DFT results

| Formula | System | Functional | Remark | Nearest-neighbor distance of Zr [Å] |
|---|---|---|---|---|
| Zr_i in amorphous HfO₂ | defect charge 0, energetically preferred site of each cell, arithmetic mean over cells | DFT-r2SCAN | this method missed its lab check; a learned potential made the glass; charge or spin leaves the guest in some cells | 2.06 |